Simulation summary

crystal & symmetry & theory & avg. distance from Cl to its 6 NNs [angstrom] \\
\hline
Ca4PBiCl2 & P2/m & hybrid DFT (HSE06) & 3.188 \\